Simulation summary

HSE06 ΔSCF on r2SCAN+rVV10 geometries predicts that a C atom (bonded to 3 H and C; one of 4 alike) of intact adsorbed Zr(NEtMe)4 on pristine (0001) facet of α-phase Al$_{2}$O$_{3}$ (0.73 nm⁻² coverage) (remark: not checked against measurements) has a core-level C 1s binding-energy shift (relative to C bonded to 3 H and C in gaseous Zr(NEtMe)4) of -0.17 eV.

PBEsol ΔSCF on r2SCAN+rVV10 geometries predicts that a C atom (in C12H14Hf; bonded to H, 2 C and Hf; one of 8 alike) of the adsorbed product of the step O-H* + O-Hf(MeCp)2(OMe)* → (O)2Hf(MeCp)2* + MeOH (earlier: Hf(MeCp)2Me(OMe) binds at O-H and loses Me as CH4) on amorphous SiO$_{2}$ with a surface OH density of 4.1 nm⁻² (0.69 nm⁻² coverage) (remark: not checked against measurements; one small patch, and a learned potential made the glass; the surface is metastable, as it has a lower form; the product may have lower forms) has a core-level C 1s binding-energy shift (relative to C bonded to H, 2 C and Hf in gaseous Hf(MeCp)2Me(OMe), 1.42, 1.42 and 2.50 Å from its heavy neighbours) of 0.35 eV.

RPBE ΔSCF on r2SCAN+rVV10 geometries predicts that a C atom (bonded to H, 2 C and Pt; one of 2 alike) of intact adsorbed Pt(MeCp)Me3 on Ru(0001) with one hcp-bound O atom per four top-layer Ru atoms (2×2 periodicity) (0.99 nm⁻² coverage) (remark: not checked against measurements; partly dissociated, with a bond stretched by over 18%) has a core-level C 1s binding-energy shift (relative to C bonded to H, 2 C and Pt in gaseous Pt(MeCp)Me3, 1.43, 1.43 and 2.33 Å from its heavy neighbours, after adding the adsorbate-free surface's work function) of -0.85 eV.

HSE06 ΔSCF on r2SCAN+rVV10 geometries gives a C atom (in C6H15InN; bonded to 3 H and N; one of 2 alike) of reacted (3-dimethylaminopropyl)dimethylindium (split into C6H15InN (on O) and CH3 (on In)) on bare amorphous InGaZnO4 (coverage 0.86 per nm²) (remark: not checked against measurements; one small patch, and a learned potential made the glass; other products may be lower) a core-level C 1s binding-energy shift (relative to C bonded to 3 H and N in gaseous InMe2(dmp)) of 0.09 eV.

r2SCAN ΔSCF on r2SCAN+rVV10 geometries predicts that a C atom (bonded to 3 H and C) of intact adsorbed Si(nPr)Cl3 on hydroxylated monoclinic HfO2(-111), with 2.3 terminal OH and 2.3 bridging OH per nm² (coverage 0.76 per nm²) (remark: not checked against measurements; at best metastable, as a reacted form is lower) has a core-level C 1s binding-energy shift (relative to C bonded to 3 H and C in gaseous Si(nPr)Cl3) of -0.86 eV, an initial-state part of the C 1s shift (relative to C bonded to 3 H and C in gaseous Si(nPr)Cl3) of -0.17 eV and a final-state (screening) part of the C 1s shift (relative to C bonded to 3 H and C in gaseous Si(nPr)Cl3) of -0.69 eV.

HSE06 ΔSCF on r2SCAN geometries gives a substitutional Ga dopant adjacent to a C interstitial ($\mathrm{Ga_{Si}}$–$\mathrm{C_{i}}$) in elemental silicon (charge -1, atom: C with 3 Si at 1.75 to 1.81 Å, part of the defect) (remark: such values missed their lab check; one k-point can split like atoms by about 0.3 eV) a C 1s binding energy minus that of carbon substituting for silicon in charge state 0 of -3.01 eV.

PBEsol ΔSCF on HSE06 geometries gives a C atom (bonded to 1 H at 1.10 Å and 3 Si at 1.92 to 1.96 Å; bonded to the added H; 3.9 Å into the 4H-SiC from the interface at the Si face (0001) of 4H-SiC) at interstitial H (charge +1; 4.5 Å into the 4H-SiC from the interface at the Si face (0001) of 4H-SiC) in a stack of nitrided SiO2 on the polar faces of 4H-SiC (remark: atoms' shifts narrowly missed their lab check; one small model of the interface) a defect-induced shift in the C 1s binding energy of the same atom of 1.63 eV, an initial-state part of the defect-induced C 1s BE shift (same atom, with vs. without the defect) of 1.64 eV and a final-state relaxation contribution to the C 1s BE shift vs. the same atom with no defect of -0.01 eV.

RPBE ΔSCF on r2SCAN+rVV10 geometries predicts that a C atom (bonded to 2 H and C, and to Ir of the surface) of intact adsorbed AlEt3 on clean Ir(111) (0.98 nm⁻² coverage) (remark: not checked against measurements; partly dissociated, with a bond stretched by over 18%) has a core-level C 1s binding-energy shift (relative to C bonded to 2 H, C and Al in gaseous AlEt3, after adding the adsorbate-free surface's work function) of -0.01 eV.